Computed values

formula	symmetry	system	theory	result	experiment
ThCr2Si2-type SrPd2Sb2	-	-	r²SCAN+rVV10	ρ 7.71 g cm⁻³; formation energy with respect to competing phases 15 meV atom⁻¹; crystal binding energy relative to isolated atoms 4.10 eV atom⁻¹; density of states at the Fermi level 0.35 per eV per atom	-
Li2CdTeI2	Imm2	-	r²SCAN+rVV10	ρ 4.22 g cm⁻³; formation energy with respect to competing phases 78 meV atom⁻¹; crystal binding energy relative to isolated atoms 2.67 eV atom⁻¹	-
Ge2BrCl7	R3m	-	rev-vdW-DF2	ρ 2.57 g cm⁻³; formation energy with respect to competing phases 19 meV atom⁻¹	-
LiH2Cl3	C2/c	-	r2SCAN	ρ 1.81 g cm⁻³; formation energy with respect to competing phases 48 meV atom⁻¹; crystal binding energy relative to isolated atoms 2.72 eV atom⁻¹	-
NaNb3Au2	P4/mmm	-	r2SCAN	ρ 9.99 g cm⁻³; formation energy with respect to competing phases 107 meV atom⁻¹; crystal binding energy relative to isolated atoms 4.64 eV atom⁻¹; density of states at the Fermi level 0.60 per eV per atom	-
SiNCl	Pca21	-	r²SCAN+D4	ρ 2.45 g cm⁻³	-
BaZn2P2	P-3m1	-	r2SCAN	ρ 4.96 g cm⁻³; formation energy with respect to competing phases 43 meV atom⁻¹; crystal binding energy relative to isolated atoms 3.15 eV atom⁻¹	-
Na4SnGe2S6	C2	-	r2SCAN	ρ 3.10 g cm⁻³; formation energy with respect to competing phases 6 meV atom⁻¹; crystal binding energy relative to isolated atoms 3.49 eV atom⁻¹	Na4SnGe2S6 (monoclinic): density = 3.054 g/cm³ (calculated from X-ray cell)
CaCu2Si2	I4/mmm	-	r2SCAN	ρ 4.63 g cm⁻³; formation energy with respect to competing phases -35 meV atom⁻¹; crystal binding energy relative to isolated atoms 4.28 eV atom⁻¹; density of states at the Fermi level 0.29 per eV per atom	-
LaOsGe3	I4mm	-	r2SCAN	ρ 9.00 g cm⁻³; formation energy with respect to competing phases -61 meV atom⁻¹; crystal binding energy relative to isolated atoms 5.30 eV atom⁻¹; density of states at the Fermi level 0.38 per eV per atom	-
HfSe	P-6m2	-	PBE	ρ 10.94 g cm⁻³; formation energy with respect to competing phases -59 meV atom⁻¹; crystal binding energy relative to isolated atoms 5.68 eV atom⁻¹; density of states at the Fermi level 0.06 per eV per atom	-
sulfuric acid (H2SO4)	C2/c	-	r²SCAN+D4	ρ 2.20 g cm⁻³; formation energy with respect to competing phases -32 meV atom⁻¹	-
MoOs2Zn	Fm-3m	-	r2SCAN	ρ 15.72 g cm⁻³; crystal binding energy relative to isolated atoms 5.74 eV atom⁻¹; density of states at the Fermi level 0.212 per eV per atom	-
Na2Li3Cu2Ge2	P-3m1	-	PBE	ρ 3.60 g cm⁻³; formation energy with respect to competing phases 48 meV atom⁻¹; crystal binding energy relative to isolated atoms 2.58 eV atom⁻¹; density of states at the Fermi level 0.13 per eV per atom	-
SrSbO2Cl	Cmcm	-	r²SCAN+rVV10	ρ 4.99 g cm⁻³; formation energy with respect to competing phases -63 meV atom⁻¹; crystal binding energy relative to isolated atoms 4.74 eV atom⁻¹	-
Th2AsO3	C2/m	-	r2SCAN	ρ 9.61 g cm⁻³; formation energy with respect to competing phases 31 meV atom⁻¹; crystal binding energy relative to isolated atoms 7.30 eV atom⁻¹	-
Ge11Si3	R3	-	r²SCAN+rVV10	ρ 4.77 g cm⁻³; formation energy with respect to competing phases 6 meV atom⁻¹; crystal binding energy relative to isolated atoms 4.22 eV atom⁻¹	-
V-phase Nb4Ni4Si7	-	-	r2SCAN	ρ 6.80 g cm⁻³; formation energy with respect to competing phases -9 meV atom⁻¹; crystal binding energy relative to isolated atoms 5.79 eV atom⁻¹; density of states at the Fermi level 0.43 per eV per atom	-
ErMgZn2	Fm-3m	-	r2SCAN	ρ 7.06 g cm⁻³; density of states at the Fermi level 0.32 per eV per atom	-
Ra3Pd2AgHg3	P-62m	-	r2SCAN	ρ 9.92 g cm⁻³; formation energy with respect to competing phases 55 meV atom⁻¹; crystal binding energy relative to isolated atoms 2.32 eV atom⁻¹; density of states at the Fermi level 0.39 per eV per atom	-
Cs2Au	Pnma	-	PBE	ρ 4.80 g cm⁻³; formation energy with respect to competing phases 18 meV atom⁻¹; crystal binding energy relative to isolated atoms 1.69 eV atom⁻¹; density of states at the Fermi level 1.03 per eV per atom	-
NaBeSi2P	P3m1	-	r2SCAN	ρ 2.17 g cm⁻³; formation energy with respect to competing phases 145 meV atom⁻¹; crystal binding energy relative to isolated atoms 3.73 eV atom⁻¹	-
Ca5Ga2N4	Cmce	-	r2SCAN	ρ 3.43 g cm⁻³; formation energy with respect to competing phases -10 meV atom⁻¹; crystal binding energy relative to isolated atoms 4.14 eV atom⁻¹; density of states at the Fermi level 0.22 per eV per atom	Ca5Ga2N4 (phase not stated): density = 3.42 g/cm³ (orthorhombic, X-ray density)
NaCN	Imm2	-	r²SCAN+rVV10	ρ 1.75 g cm⁻³; formation energy with respect to competing phases 210 meV atom⁻¹; crystal binding energy relative to isolated atoms 4.84 eV atom⁻¹	NaCN (Fm-3m): density = 1.6 g/cm³ (298 K)
AlMoO4	C2/m	-	LDA	ρ 5.39 g cm⁻³	-
Tl3Bi2I9	P-3m1	-	r²SCAN+rVV10	ρ 5.76 g cm⁻³; formation energy with respect to competing phases 97 meV atom⁻¹; crystal binding energy relative to isolated atoms 2.32 eV atom⁻¹	-
Nd6Ti8O25	P-1	-	r2SCAN	ρ 5.57 g cm⁻³; formation energy with respect to competing phases 48 meV atom⁻¹	-
NaMgCoH6	F-43m	-	PBEsol	ρ 2.66 g cm⁻³	-
ordered W0.5Mo0.5AsTe	P63mc	spin-paired calculation	r²SCAN+D4	ρ 8.47 g cm⁻³	-
LaAgO2	P3m1	-	r2SCAN	ρ 6.64 g cm⁻³; crystal binding energy relative to isolated atoms 5.36 eV atom⁻¹	-
Li6CuSi2	P-3m1	-	r2SCAN	ρ 2.14 g cm⁻³; formation energy with respect to competing phases 150 meV atom⁻¹; crystal binding energy relative to isolated atoms 2.64 eV atom⁻¹; density of states at the Fermi level 0.24 per eV per atom	-
ordered Rb0.5Na0.5SnP	P-3m1	-	rev-vdW-DF2	ρ 3.97 g cm⁻³; formation energy with respect to competing phases 33 meV atom⁻¹	-